DFT results

NaNbO3 (No. 140); DFT (r2SCAN); density 4.58 g/cm³; energy above competing phases 14 meV/atom; cohesive energy 5.93 eV/atom [measured: NaNbO3 (orthorhombic, Pbcm): density = 4.55 g/cm³]
MnO2Zn (No. 156); r²SCAN+U; density 5.04 g/cm³; energy above competing phases 17 meV/atom
B2Mn2Y (No. 139); DFT (r2SCAN); density 5.88 g/cm³; cohesive energy 4.98 eV/atom; states at Fermi level 0.42 per eV per atom
Fe2O4Sr (No. 8); DFT (r2SCAN); density 4.34 g/cm³; energy above competing phases 18 meV/atom; cohesive energy 5.36 eV/atom
Ba2MnNbO6 (No. 139); r²SCAN+U; density 6.39 g/cm³; energy above competing phases 1 meV/atom
HfPRh (No. 62); DFT (r2SCAN); density 11.57 g/cm³; energy above competing phases -164 meV/atom; cohesive energy 6.38 eV/atom; states at Fermi level 0.07 per eV per atom
F4O2P2 (No. 2); r²SCAN+D4; density 2.43 g/cm³; energy above competing phases 42 meV/atom
Al2AsBiO6 (No. 146); DFT (r2SCAN); density 5.31 g/cm³; energy above competing phases 29 meV/atom; cohesive energy 5.24 eV/atom
Lu3P3S2Zn2 (No. 160), without spin polarization; r²SCAN+rVV10; density 6.55 g/cm³; cohesive energy 4.84 eV/atom
Al3LaNi2 (No. 63); DFT (PBE); density 5.44 g/cm³; energy above competing phases -21 meV/atom; cohesive energy 4.63 eV/atom; states at Fermi level 0.50 per eV per atom
Ba5CdSn3 (No. 193); DFT (r2SCAN); density 5.26 g/cm³; energy above competing phases 128 meV/atom; cohesive energy 2.94 eV/atom; states at Fermi level 1.09 per eV per atom
Au2BInSe4 (No. 23); r²SCAN+rVV10; density 7.52 g/cm³; cohesive energy 3.66 eV/atom
tetragonal Heusler CoRh2Sb; DFT (PBE); density 10.84 g/cm³; energy above competing phases 73 meV/atom; cohesive energy 4.96 eV/atom; states at Fermi level 0.40 per eV per atom
Ba6NiZnSn (Immm); DFT (r2SCAN); density 4.71 g/cm³; cohesive energy 2.62 eV/atom; states at Fermi level 0.66 per eV per atom
BeTa2 (No. 140); DFT (PBE); density 13.78 g/cm³; energy above competing phases -15 meV/atom; cohesive energy 6.83 eV/atom; states at Fermi level 0.69 per eV per atom
AgCl6Tl2V (No. 12); r²SCAN+U; density 4.63 g/cm³; energy above competing phases -7 meV/atom